First-principles data

MgPb3Sn2Se6 [P3m1] | PBEsol | Hill shear modulus: 29.70 GPa | E_VRH: 75.73 GPa | elastic stiffness coefficient c11: 90.85 GPa | elastic stiffness coefficient c12: 33.16 GPa | elastic stiffness coefficient c13: 43.33 GPa | elastic stiffness coefficient c33: 83.22 GPa
WNb2 [I4/mmm] | HISS | theoretical electronic band gap: 0.00 eV
Zn4STe3 [P3m1] | PBEsol+U | average electron effective mass: 0.15 m0
AlGaB2N4 [Pm] | PET-OMat-S (machine-learned potential) | E_form: -0.87 eV per atom
CdMg3Ba2Ge4 [C222] | PET-OMat-S (machine-learned potential) | E_form: -0.45 eV per atom
LaLiO2 [R-3m] | HSE06 | average volume per atom: 17.7 Å³ per atom
ZrAl3-type InPd3, +2% (100) biaxial strain, out-of-plane dimension fixed | r2SCAN | lowest ω_opt(Γ) (< 0 if imaginary): 85.53 1/cm
NbZrGe2Sb2 [P4mm], -3% equibiaxial strain in (001) | LDA | N(E) within ~0.2 eV of E_F: 0.248 states/eV per atom | E_strain: 29.21 meV per atom | average in-plane normal stress (+ tensile, − compressive): -8.202 GPa
Hg4SiGe3Te4 [P3m1], -0.75% equibiaxial strain in (0001) | PBEsol | lowest ω_opt(Γ) (< 0 if imaginary): 44.06 1/cm
MoAgPt [I4mm] | PET-OMAD-S (machine-learned potential) | bulk modulus B: 198 GPa
AlInP2 [P-4m2], +1% equibiaxial strain in (110) | HSE06 | theoretical direct band gap: 2.441 eV [measured: Al0.5In0.5P (alloy, F-43m): smallest direct gap 2.61 eV (film, 6e+17 carriers per cm³, p-type cladding layer in laser structure, photoreflectance)]
Cu8Ge [I4/mmm] | optB88-vdW | N(E) within ~0.4 eV of E_F: 0.288 states/eV per atom
Li2NaCsTe2 [P4mm] | PET-OMat-S (machine-learned potential) | elastic stiffness coefficient c44: 4.46 GPa | ν (Hill average): 0.283 | polycrystalline longitudinal sound velocity: 2.657 km/s | transverse acoustic velocity v_T in polycrystalline form: 1.462 km/s | Debye characteristic temperature from elastic data: 150.9 K
CdHgSeTe [Pm], +0.8% uniaxial strain along [001] | N12 | E_strain: 0.186 meV per atom | uniaxial stress (+ tensile, − compressive): 0.319 GPa
Pb2Fe [Fmmm] | PBEsol | average volume per atom: 21.1 Å³ per atom
SnZnCa [F-43m] | HSE06 (remark: without LO-TO splitting) | highest optical phonon frequency at Γ: 203 1/cm
yttrium(III) selenide [R-3c] | B3PW91 | theoretical electronic band gap: 3.27 eV
MoSi5C6 [P3m1] | MACE-MPA-0 (machine-learned potential) | average volume per atom: 10.9 Å³ per atom
AlInS3 [R3m] | MS0 | theoretical electronic band gap: 2.47 eV
Ag3P11 [Cm] | PBEsol (remark: doubtful) | orientationally averaged electronic relative permittivity ε_r,∞: 12.97 | directionally averaged long-wavelength refractive index: 3.601
Pt2Mg2Sr2Si3Ge [C2] | PET-MAD-S 1.6 (machine-learned potential) (remark: without LO-TO splitting) | highest optical phonon frequency at Γ: 376 1/cm
AlInO3 [R3m], +1.5% [11-20] uniaxial strain | HSE06 | theoretical electronic band gap: 3.84 eV
Ga3PtSc3Si2 [P-62m] | PBEsol | average volume per atom: 16.6 Å³ per atom
TiAuGa [F-43m], -2.4% biaxial strain in the (001) plane | TPSSh | theoretical direct band gap: 1.093 eV
Al3CoTi2 [P4/mmm], at the lattice parameters of Mn2CoAl3 | r2SCAN (remark: without LO-TO splitting) | highest optical phonon frequency at Γ: 459 1/cm
Ga2Si2O7 [C2/m] | PBEsol | average electron effective mass: 0.37 m0
CoNiTa4 [I422] | revTPSS | theoretical electronic band gap: 0.00 eV
Ga2CS [I-42d], -3.6% (100) biaxial strain, out-of-plane dimension fixed | PBEsol (remark: doubtful: two programs disagree under PBEsol) | theoretical electronic band gap: 1.34 eV
ZrCs2Br5I [I4mm], -1.6% equibiaxial strain in (100) | LDA | theoretical direct band gap: 2.157 eV
Ru5TiSi4 [P4/mmm] | r2SCAN | average volume per atom: 12.8 Å³ per atom
ilmenite-type ZnSnO3 [R-3], +3.6% uniaxial strain along [0001], other dimensions held | optB88-vdW | E_strain: 8.751 meV per atom | uniaxial stress (+ tensile, − compressive): 6.763 GPa
titanium disilicide [Cmcm], at the lattice parameters of ZrSi2 | HSE12s+SOC | N(E) within ~0.2 eV of E_F: 0.242 states/eV per atom